Calculated properties

Calculations on Pb2VCl6 [No. 148] with DFT-HSE06 yield a computed Eg of 2.4 eV.
Calculations on CsNaLaCl5 [No. 15] with r2SCAN+rVV10 yield an energy separation ΔE to the next valence band of 0.00 eV.
With r2SCAN+rVV10, we obtain for C20H12FeN8Pd [No. 2] an elastic stiffness C44 of 2.6 GPa, an elastic stiffness C55 of 6.0 GPa, an elastic stiffness C66 of 52.6 GPa, an elastic stiffness C14 of -2.4 GPa, an elastic stiffness C15 of 7.3 GPa and an elastic stiffness C16 of -2.7 GPa.
Calculations on the 119Sn Mössbauer effect in AgPdSn2F11 [No. 12] with DFT-r2SCAN yield a Sn Mössbauer shift δ (w.r.t. CaSnO3 or SnO2) of -0.29 mm/s, a Mössbauer quadrupole splitting of tin of 0.97 mm/s, an electric field gradient Vzz at Sn of -10.6 ×10²¹ V/m² and an asymmetry parameter of the electric field gradient at Sn of 0.79.
Calculations on Co2Sn3S3 [No. 148] with DFT-r2SCAN yield an electron effective mass for density of states calculations of 7.5 m_e, an effective DOS Nc (T = 300 K) of 5.2e+20 per cm³, an energy separation between the two lowest conduction bands of 0.00 eV, a mh* of 0.30 m_e, a mh* (DOS) of 0.27 m_e and an effective density of states for holes at room temperature of 3.6e+18 per cm³.
With DFT-r2SCAN, we obtain for LiBi4Nb3O14 [No. 15] an avg. Bader charge (Li) of 0.91 e, an avg. Bader charge (Bi) of 2.00 e, an avg. Bader charge (Nb) of 2.87 e and an avg. Bader charge (O) of -1.25 e.
Calculations on BaSrSb3 [No. 52] with r2SCAN+rVV10 yield a minimum Sb–Sb interatomic distance of 2.93 angstrom, a nearest-neighbour bond length d(Sr–Sb) of 3.37 angstrom and a nearest-neighbour bond length d(Ba–Sb) of 3.48 angstrom.
With DFT-r2SCAN, we obtain for Sc2Pt2Ag [No. 127] a volume per atom of 19 Å^3/atom.
Calculations on MgGeIrO6 [No. 163] with r2SCAN + spin-orbit coupling yield a magnetic anisotropy energy density of 17.8 MJ/m³ and an E_MCA of 11 meV per magnetic atom.
Calculations on Cs2Cu2F7 [No. 12] with DFT-r2SCAN yield a volume per atom of 17 Å^3/atom.
Calculations on cesium hexafluoroosmate(IV) (Cs2OsF6) [No. 139] with DFT-r2SCAN yield a magnitude of the Os spin magnetic moment with spin-orbit coupling of 0.90 μ_B.
Calculations on HoRhZn [No. 62] with DFT-r2SCAN yield an unscreened Drude plasma energy of 4.05 eV, a lowest of the three principal unscreened plasma energies of 3.12 eV, a lowest plasmon frequency of 13.69 eV, a localized surface plasmon resonance quality factor −ε1/ε2 at 633 nm of 0.08, a solar absorptivity of the opaque material of 40 % and a visible transmittance T_vis at a film thickness of 10 nm of 22 %.
Calculations on LiSr2YTe4 [No. 10] with r2SCAN+rVV10 shifted to the HSE06 gap yield a computed absorption threshold measured from the band-gap energy of 1.14 eV, an E_onset (direct absorption, α = 10/μm) of 2.87 eV, a linear absorption coefficient (direct transitions, 589 nm) of 0.30 per μm and a limiting efficiency of a 0.5-micrometre-thick solar cell based on the direct absorption spectrum of 9.8 %.
With DFT-r2SCAN, we obtain for YPd2Ga [No. 62] a real permittivity ε′ at 633 nm of -3.7 and a dielectric loss factor ε″ at 633 nm wavelength of 19.
With r2SCAN+U, we obtain for Fe10O11 [No. 2] an electron effective mass for density of states calculations of 22 m_e, an effective DOS Nc (T = 300 K) of 2.6e+21 per cm³, an energy separation to the next conduction band of the same spin of 0.00 eV, a mh* (DOS) of 26 m_e, an effective density of states for holes at room temperature of 3.3e+21 per cm³ and an energy offset ΔE to the next same-spin valence band of 0.01 eV.
With DFT-r2SCAN, we obtain for Pd8Cu2Bi [No. 12] an elastic stiffness C44 of 60.3 GPa, an elastic stiffness C55 of 24.9 GPa, an elastic stiffness C66 of 58.9 GPa, an elastic stiffness C15 of -19.9 GPa, an elastic stiffness C25 of -2.9 GPa and an elastic stiffness C35 of 16.4 GPa.
Calculations on CsTmP4O12·6H2O [No. 15] with DFT-r2SCAN yield an energy separation ΔE to the next valence band of 0.00 eV.
With r2SCAN+rVV10 shifted to the HSE06 gap, we obtain for Ge2S3 [No. 62] a computed absorption threshold measured from the band-gap energy of 0.26 eV, an E_onset (direct absorption, α = 10/μm) of 2.46 eV, a linear absorption coefficient (direct transitions, 589 nm) of 4.6 per μm and a limiting efficiency of a 0.5-micrometre-thick solar cell based on the direct absorption spectrum of 23.7 %.
With DFT-r2SCAN, we obtain for ScMgZn6 [Amm2] a bulk modulus B0 of 79 GPa.
With r2SCAN+U+rVV10, we obtain for TlMoOI4 [No. 5] an energy above hull (E_hull) of 105 meV atom⁻¹, a mass density of 6.08 g cm⁻³ and a SOC-corrected formation energy of -0.667 eV per atom.
With r2SCAN+rVV10, we obtain for GeTeSe [No. 1] a mh* (5° from a) of 0.35 m_e, a hole effective mass mh* at 8° to the [011] axis of 2.4 m_e and a hole effective mass mh* at 12° to the [1−11] axis of 5.8 m_e.
With DFT-HSE06, we obtain for Mg3FeSi2O8 [No. 26] a computed minimum direct band gap of 3.73 eV.
Calculations on MoNi2Rh [No. 59] with DFT-r2SCAN yield a colour parameter L* of 86, a CIELAB a* of 1, a CIELAB yellow-blue coordinate b* of -1 and a CIE 1976 a,b chroma of 1.
Calculations on TiNiIn [No. 189] with DFT-r2SCAN yield a Curie-Weiss temperature θCW of 105 K.
With DFT-r2SCAN, we obtain for the 119Sn Mössbauer spectrum of Ca5Pd6Sn6 [Im-3m] a Sn Mössbauer shift δ (w.r.t. CaSnO3 or SnO2) of 1.85 mm/s, a Mössbauer quadrupole splitting of tin of 0.08 mm/s, an electric field gradient Vzz at Sn of -0.91 ×10²¹ V/m² and an asymmetry parameter of the electric field gradient at Sn of 0.00.
Calculations on Sc4Pd7Ge6 [No. 229] with DFT-r2SCAN yield a heat of formation of -0.8 eV per atom.
Calculations on C14H32Br6P2Se [No. 2] with r2SCAN+rVV10 yield a Bader volume averaged over C sites of 9.6 Å^3, a Bader volume averaged over H sites of 6.4 Å^3, a Bader volume averaged over P sites of 7.8 Å^3, a Bader volume averaged over Se sites of 22.9 Å^3 and a Bader volume averaged over Br sites of 37.5 Å^3.
Calculations on LaRh2SbAs [No. 129] with DFT-r2SCAN yield an As 4p PDOS at EF (states/eV/As atom) of 0.20.
Calculations on Li2TlInTe4 [No. 82] with r2SCAN+rVV10 yield an electron effective mass for density of states calculations of 0.78 m_e, an effective DOS Nc (T = 300 K) of 1.7e+19 per cm³, an energy separation between the two lowest conduction bands of 0.85 eV, a mh* of 0.71 m_e, a mh* (DOS) of 1.0 m_e and an effective density of states for holes at room temperature of 2.6e+19 per cm³.
With r2SCAN+rVV10, we obtain for C8H4N16O2 [No. 14] a N 2p electron count per atom (filled states) of 3.2 and a centroid of the occupied N 2p PDOS (E_VBM = 0) of -4.81 eV.
With DFT-r2SCAN, we obtain for Zr6AgAs2 [No. 189] an intensity reflection coefficient at 450 nm of 48 %, an intensity reflection coefficient at 550 nm of 55 %, an intensity reflection coefficient at 633 nm of 57 % and an intensity reflection coefficient at 650 nm of 56 %.
Calculations on manganese metal (Mn) [No. 139] with DFT-r2SCAN yield a plasma energy ħω_p of 5.90 eV, an rms band velocity at the Fermi level of 5.32 ×10⁵ m/s, a λ × ρ0 of 7.71 ×10⁻¹⁶ Ω m², a smallest principal plasma frequency of 5.86 eV, a plasma frequency along the direction where it is highest of 5.93 eV and a resistivity–mean free path product along the best axis of 7.69 ×10⁻¹⁶ Ω m².